1. lithium hafnium chloride (R-3): HISS calculated band gap 6.3 eV
2. C2 Cr1 Fe1 Na6 O14 Si2 (Pm): PBEsol (remark: not the ground state) bulk modulus 74 GPa
3. Ca1 Pd2 Sn1 (P63/mmc), neutral vacant palladium site, simulation box of 32 atoms: rev-vdW-DF2 density of states within about 0.4 eV of the Fermi level 0.512 states/eV per atom
4. Pt1 Se3 Ta1 Te1 (Cm): HISS density of states within about 0.4 eV of the Fermi level 0.393 states/eV per atom
5. In2 Sc1 Zn1 (P4/mmm), neutral boron interstitial, 32-atom host supercell, chemical potentials taken from the elemental phases: r²SCAN (remark: doubtful) formation energy 1.5 eV
6. Co1 Fe1 Ni1 Pt1 (R3m), (11-20)-oriented surface, 6.5 Å thick film: r²SCAN work function 4.5 eV
7. Au1 Mg3 N1 (Pm-3m), neutral magnesium interstitial, simulation box of 40 atoms: HISS (remark: doubtful) density of states within about 0.4 eV of the Fermi level 0.256 states/eV per atom
8. In4AlP3Sb2 (Imm2): HSE06 density 4.894 g/cm³, mean distance to the nearest neighbour 2.556 Å, lattice constant a 4.271 Å, lattice constant b 21.49 Å, lattice constant c 6.082 Å, mean distance from Sb to its 4 nearest neighbours 2.751 Å
9. rutile molybdenum dioxide, (101)-oriented surface, 5.2 Å thick film: LDA density of states within about 0.2 eV of the Fermi level 0.396 states/eV per atom, largest spin moment on one atom 0.000 μB
10. C4 Mg1 N8 Zn3 (R-3m): HSE06 hole mass (harmonic mean over directions) 0.682 m_e, energy of mixing from MgCN2 and ZnCN2 in the R-3m structure 0.224 meV/atom
11. rutile VO2 (P42/mnm), S substituting for O, 1 in 16: HSE06 density of states within about 0.4 eV of the Fermi level 0.001 states/eV per atom, net spin moment of the cell 8 μB, largest spin moment on one atom 1.181 μB
12. Al1 Ga1 P3 Sc1 (C222): PET-OMAD-S (machine-learned potential) volume 22 Å³ per atom
13. ordered GeSe0.25Te0.75 (Pm): PBEsol volume 25 Å³ per atom
14. Cs1 Na2 S1 Se3 Ta1 (Cm): MACE-MPA-0 (machine-learned potential) transverse speed of sound in a polycrystal 1.430 km/s, elastic Debye temperature 147.4 K
15. Co3 Ti1 (R-3m): PBEsol density of states within about 0.4 eV of the Fermi level 1.282 states/eV per atom, spin polarisation near the Fermi level -46.46 %, largest spin moment on one atom 1.059 μB
16. As1 Au1 C2 Ta4 (P-6m2): MS0 density of states within about 0.4 eV of the Fermi level 0.346 states/eV per atom
17. UB2C (Pmma), (001) surface, 8.1 Å film: rVV10+SOC density of states within about 0.2 eV of the Fermi level 1.490 states/eV per atom
18. Be1 Se4 Zn3 (R3m), (11-20)-oriented surface, 3.9 Å thick film: r²SCAN surface energy 0.3 J/m²
19. anti-CdI2-type Ti2O (P-3m1), N substituting for O, 5.56% N: SOGGA density of states within about 0.4 eV of the Fermi level 0.435 states/eV per atom
20. Fe4 Hf5 Pd1 (P4/mmm), (101)-oriented surface, 12.1 Å thick film: PET-OMat-S (machine-learned potential) surface energy 2.3 J/m²
21. ordered Cd0.4Zn0.6S (Cm), antimony incorporated on the sulfur sublattice (next to 4 Zn), 1 out of 15: r2SCAN0 (remark: doubtful: the run may have ended in a false, metastable or unconverged electronic or spin state) calculated widest gap near the Fermi level 1.846 eV, net spin moment of the cell 0.000 μB, largest spin moment on one atom 0.000 μB
22. S1 Te1 W1 (Pmma), free-standing 2D crystal, 1-layer-thick film: HSE06+D3 ionization energy 5.3 eV
23. Rh3 Sn1 (Pm-3m), (111)-oriented surface, 4.5 Å thick film: SCAN+rVV10 surface energy 1.7 J/m²
24. ScInS3 (P21/m), sheet, 1 layer: LDA hole mass (harmonic mean over directions) 0.438 m_e
25. Cd2 Cs2 Po2 S1 (C2/m), neutral cadmium antisite on the polonium site, simulation box of 28 atoms: HSE06 calculated widest gap near the Fermi level 0.624 eV, calculated gap between filled and empty levels 0.196 eV
26. Co4 Mn1 Ni8 (C2/m), (100)-oriented surface, 7.8 Å thick film: HSE06 density of states within about 0.2 eV of the Fermi level 0.198 states/eV per atom, spin polarisation near the Fermi level 8.32 %, largest spin moment on one atom 3.904 μB
27. Al1 Mo1 Ti1 W1 (F-43m), (110)-oriented surface, 6.6 Å thick film: r²SCAN surface energy 2.4 J/m²
28. ordered PbS0.75Te0.25 (Cm), neutral vacant sulfur site (4-fold site), 32-atom host supercell, chemical potentials taken from the elemental phases: BEEF-vdW (remark: doubtful: it includes the strain energy of another functional's geometry) formation energy 2.1 eV
29. Sb1 Zr2 (I4/mmm), neutral vacant zirconium site (5-fold site), simulation box of 30 atoms: HSE06 density of states within about 0.4 eV of the Fermi level 0.580 states/eV per atom
30. ordered SrMg0.25Zn0.75 (I4/mmm): WC calculated band gap 0.0 eV
31. As2 Ga3 In1 N2 (Pm), neutral vacant gallium site (site 1 of 3), 32-atom host supercell, chemical potentials taken from the elemental phases: PBEsol formation energy 1.5 eV
32. BaMgAu2Ga (I-4m2), neutral Au vacancy, 25-atom cell: mBEEF density of states within about 0.4 eV of the Fermi level 0.514 states/eV per atom